the gas-phase ligand exchange Mo(N(CH3)2)4 + SiH2I2 → Mo(N(CH3)2)3I + SiH2IN(CH3)2 was studied in ωB97X-D3(BJ), where its reaction entropy ΔSr (298 K, 1 bar) equals 22.1 J/(mol K) and its reaction zero-point energy change ΔE_ZPE equals 4.8 kJ/mol.